DFT results

Within DFT-r2SCAN, Sn substituting for Al at the (101)[010] symmetric tilt grain boundary in θ-CuAl2 (1.08 solute atoms per nm²) (remark: not checked against measurements; a lower structure of the clean boundary exists) is found to have an energy of segregation from the same kind of site in bulk CuAl2 to the most stable site (negative if bound) of -0.38 eV.